monoclinic TiZrS4Br4 (No. 5) was studied in rev-vdW-DF2, where its calculated lowest direct band-gap energy E_dir equals 1.046 eV.